formula  symmetry  case  method  remark  total magnetic moment per atom [μB/atom]  observed
tetragonal Fe2Ni9Pt  P4/mmm, #123  +3% (001) biaxial strain  vdW-DF-C09  -  0.94  -
rhombohedral Ag6MnNi6O14  R-3, #148  -  PBE+U  -  0.33  -
monoclinic Ge2NiO6Sr  C2/c, #15  -  r2SCAN  -  0.00  -
tetragonal CrN7Ti5Zr  I4mm, #107  shear strain of +1.2% between the [001] and [100] directions  r2SCAN  -  0.17  -
cubic Ni (nickel)  Fm-3m, #225  -  PBE  -  0.66  saturation moment per atom 0.606 μB (at absolute zero)
cubic Mn4N (tetramanganese nitride)  Pm-3m, #221  -  r2SCAN  -  2.18  saturation moment per atom 0.228 μB (ε, 77 K, magnetic measurement)
trigonal Mo2PtReS8  P3m1, #156  -  PBE+D3(BJ)  -  0.02  -
PtNi  R-3m  -  LDA  -  0.48  PtNi (disordered, Fm-3m): saturation moment per atom 0.25 μB (disordered, vibrating sample magnetometer)
Na2FeF5  C2/c  -  PBE+U  -  0.00  -
tetragonal Mn4SeTe3  P4mm, #99  -  LDA  -  0.00  -
rhombohedral FeS (ferrous sulfide)  R-3m, #166  -  PBEsol  -  0.00  -
trigonal CeOTe  P3m1, #156  -  PBE  -  0.02  -
NiAs-type CrTe  P63/mmc  -  PBE  not the ground state  0.00  saturation moment per atom 1.2 μB (hexagonal pyrrhotite structure, 0 K)
Mo6Co7  R-3m  +1.6% biaxial strain in the (0001) plane  PBEsol  -  0.14  -
cubic CsFeLaO6Ta  F-43m, #216  -  PBEsol  -  0.50  -
orthorhombic B3CrFe2  Amm2, #38  -  WC  -  0.62  -